Computed values

1. wurtzite GaN, nearest-neighbor $\mathrm{B_{Ga}}$–$\mathrm{Be_{Ga}}$ pair, charge 0, Cs symmetry, local vibrational mode: the 8th highest of 11, in a phonon gap: r2SCAN meta-GGA share of the mode's kinetic energy (on the defect's B) 0.13, share of the mode's kinetic energy (on an N 1.65 Å from the defect's B) 0.13, share of the mode's kinetic energy (on an N 1.71 Å from the defect's Be) 0.12, share of the mode's kinetic energy (on an N 1.66 Å from the defect's B) 0.10, share of the mode's kinetic energy (on an N 1.60 Å from the defect's B) 0.09, share of the mode's kinetic energy (on the defect's Be) 0.09
2. ZB InP, nearest-neighbor $\mathrm{P_{In}}$–$\mathrm{Se_{P}}$ pair, charge +1, C3v symmetry, local vibrational mode: the highest of 5, 2-fold degenerate: r2SCAN meta-GGA share of the mode's kinetic energy (on the defect's P) 0.46, share of the mode's kinetic energy (on a P 2.27 Å from the defect's P, the highest in share of 3 such) 0.17, share of the mode's kinetic energy (on a P 2.27 Å from the defect's P, the 2nd highest in share of 3 such) 0.17, share of the mode's kinetic energy (on a P 2.27 Å from the defect's P, the 3rd highest in share of 3 such) 0.17